Computed values

## tetragonal Sc2ZnIn (P4/mmm, tetragonal)
rMS-RPBEl results
average DOS within approximately ±0.2 eV of the Fermi level: 0.716 states/eV per atom
⟨v_F⟩: 3.132 10⁵ m/s

## tetragonal TiMg (P4/nmm, tetragonal)
r2SCAN meta-GGA results
(ρλ)_c: 48.07 10⁻¹⁶ Ω m²

## rhombohedral RuMn (R-3m, rhombohedral)
r2SCAN meta-GGA results
remark: not the ground state; doubtful
atomic volume: 12.2 A^3/atom

## tetragonal Cu2InO4 (I4_1/a, tetragonal)
HSE06 hybrid DFT results
calculated energy band gap: 0.00 eV

## tetragonal Ti2Mo2GeSi (P4mm, tetragonal)
HISS results
average DOS within approximately ±0.2 eV of the Fermi level: 0.433 states/eV per atom

## monoclinic IrAg2Cu3 (P2/m, monoclinic)
r2SCAN meta-GGA results
atomic volume: 13.8 A^3/atom

## HgZn4Se3Te2 (R3m)
PET-MAD-S 1.6 (machine-learned potential) results
atomic volume: 26.2 A^3/atom

## rhombohedral CsB2NbO6 (R-3m, rhombohedral)
DD-r2SCANH results
calculated direct band gap: 5.266 eV